Calculated properties

rhombohedral Ag3Bi3ZrSe8 (R-3m)
functional: r²SCAN+SOC
valence-band spin-splitting energy: 0.00 meV
valence-band spin-splitting strength α_v: 0.00 eV Å
CB spin splitting: 0.00 meV
conduction-band spin-splitting constant α: 0.00 eV Å

tetragonal Rb4Mg3Cl10 (I4/mmm)
functional: r²SCAN+SOC
valence-band spin-splitting energy: 0.00 meV
valence-band spin-splitting strength α_v: 0.00 eV Å
CB spin splitting: 0.00 meV
conduction-band spin-splitting constant α: 0.00 eV Å

CoSbTe (P213)
functional: r²SCAN+SOC
valence-band spin-splitting energy: 11 meV
CB spin splitting: 4 meV

AuO (C2/m)
functional: r²SCAN+SOC
valence-band spin-splitting energy: 0.00 meV
valence-band spin-splitting strength α_v: 0.00 eV Å
CB spin splitting: 0.00 meV
conduction-band spin-splitting constant α: 0.00 eV Å

AgRhGeS4 (Imma)
functional: r²SCAN+SOC
valence-band spin-splitting energy: 0.00 meV
valence-band spin-splitting strength α_v: 0.00 eV Å
CB spin splitting: 0.00 meV
conduction-band spin-splitting constant α: 0.00 eV Å

FrK2Au3Sb2 (R-3m)
functional: r²SCAN+SOC
valence-band spin-splitting energy: 0.00 meV
valence-band spin-splitting strength α_v: 0.00 eV Å
CB spin splitting: 0.00 meV
conduction-band spin-splitting constant α: 0.00 eV Å

monoclinic Na3Ca2PaO6 (C2/m)
functional: r²SCAN+SOC
valence-band spin-splitting energy: 0.00 meV
valence-band spin-splitting strength α_v: 0.00 eV Å
CB spin splitting: 0.00 meV
conduction-band spin-splitting constant α: 0.00 eV Å

trigonal SrSn(SO4)2 (P-3)
functional: r²SCAN+SOC
valence-band spin-splitting energy: 0.00 meV
valence-band spin-splitting strength α_v: 0.00 eV Å
CB spin splitting: 0.00 meV
conduction-band spin-splitting constant α: 0.00 eV Å

orthorhombic ordered TlBr0.25Cl0.75 (Pmmm)
functional: r²SCAN+SOC
valence-band spin-splitting energy: 0.00 meV
valence-band spin-splitting strength α_v: 0.00 eV Å
CB spin splitting: 0.00 meV
conduction-band spin-splitting constant α: 0.00 eV Å

UO3 (P212121)
functional: r²SCAN+SOC
valence-band spin-splitting energy: 27 meV
valence-band spin-splitting strength α_v: 0.26 eV Å
CB spin splitting: 29 meV

tetragonal copper aluminum sulfide (P-4m2)
functional: r²SCAN+SOC
valence-band spin-splitting energy: 0.00 meV
valence-band spin-splitting strength α_v: 0.07 eV Å
CB spin splitting: 0.00 meV

TlV3O6(SeO3)2 (P63)
functional: r²SCAN+SOC
valence-band spin-splitting energy: 0.00 meV
CB spin splitting: 13 meV
conduction-band spin-splitting constant α: 0.07 eV Å